According to PET-OMat-S (machine-learned potential), MgCdSnS₃ (P3m1) ((112̄0) in-plane biaxial strain of -0.5%) (remark: without LO-TO splitting) has a highest-frequency Γ mode without LO–TO splitting of 279 cm-1. According to PBEsol, Mg₅ZnO₆ (P6̄m2) (remark: without LO-TO splitting) has a highest-frequency Γ mode without LO–TO splitting of 618 cm-1. According to r2SCAN, Sr₃TaVO₈ (R3m) (remark: without LO-TO splitting) has a highest-frequency Γ mode without LO–TO splitting of 927 cm-1. According to r2SCAN, FeNi₂Te₄ (C2/m) (at 5 GPa) (remark: without LO-TO splitting) has a highest-frequency Γ mode without LO–TO splitting of 230 cm-1. According to HSE06, Ta3Cu2 (I4/mmm) (at 4 GPa) (remark: without LO-TO splitting) has a highest-frequency Γ mode without LO–TO splitting of 207 cm-1. According to MACE-MPA-0 (machine-learned potential), ordered Ge₀.₂Sn₀.₈S (R3̄m) (remark: without LO-TO splitting) has a highest-frequency Γ mode without LO–TO splitting of 237 cm-1. At the MACE-MPA-0 (machine-learned potential) level, Sr₄AuGa (P4/mmm) (remark: without LO-TO splitting) shows a highest-frequency Γ mode without LO–TO splitting of 114 cm-1. At the r2SCAN+D3(BJ)-ATM level, CsLuO₂ (P6₃/mmc) (remark: without LO-TO splitting) shows a highest-frequency Γ mode without LO–TO splitting of 488 cm-1.